* monoclinic Ni3Sb2Se2 [C2/m]: r2SCAN meta-GGA field gradient Vzz (Sb) 13.0 ×10²¹ V/m², field gradient's asymmetry (Sb) 0.56, quadrupole coupling size (Sb) 171 MHz, highest NQR line (Sb) 48.6 MHz, field gradient Vzz (Se) 14.7 ×10²¹ V/m², field gradient's asymmetry (Se) 0.62